{"compound": "Rh2Sb on GaN(000-1)", "method": "r²SCAN with HSE06 band edges", "remark": "this method failed its lab check", "electron barrier [eV]": 0.54, "hole barrier [eV]": 2.61}
{"compound": "cubic YIr2(100) on top of cubic RbI(100)", "method": "r²SCAN+rVV10 with HSE06 band edges", "remark": "this method failed a lab check: a barrier's change between two metals on one substrate", "electron barrier [eV]": 1.22, "hole barrier [eV]": 3.38}